DFT results

cobalt [Fm-3m, #225], Si solute atom at the (111) surface, unreconstructed, with the B step (close-packed, with a triangular microfacet), on the vicinal (332) surface with terraces 11.3 Å wide, one Si per 7.3 Å of step, with Si in place of a top-layer Co atom at the step's foot by DFT (PBEsol) (remark: converged only to about 0.04 eV) -> ΔΦ relative to the clean surface 0.03 eV